crystal, symmetry, system, method, net moment [μB per atom]
AlCoTi2, No. 160, -, DFT-r2SCAN, 0.29
AlCuFe, No. 129, "(1 0 0) slab, 4.4 Å thick", DFT-PBEsol, 0.83
RbLiRuF6, P312, -, DFT-PBEsol, 0.22
Ag3Ni5, No. 69, -, DFT-r2SCAN, 0.35